DFT results

Crystal  Case  Theory  Remark  Average formation energy per adsorbate at a coverage of 12.1 nm⁻², relative to gas-phase HF, SiH4 and H2 [eV]
SiF adsorbed on Ni/Si-terminated NiSi(111)  periodic surface cell of 1.16 square nanometres  RPBE//rev-vdW-DF2  not checked against measurements; at best metastable in rev-vdW-DF2; lies above a mixture of thinner and denser layers in rev-vdW-DF2  -0.68